At the PBEsol on r2SCAN+rVV10 geometries level, Ga0.67Sc0.33N (wurtzite, bulk) (ordered alloy with zigzag chains of the rarer cation, stress-free) (remark: not checked against measurements) shows an optical permittivity normal to (0001) of 6.32.
According to PBEsol on r2SCAN+rVV10 geometries, Al0.67Sc0.33N (wurtzite, bulk) (ordered alloy with zigzag chains of the rarer cation, at -2% biaxial strain in its (0001) plane) (remark: not checked against measurements) has an optical permittivity normal to (0001) of 5.62.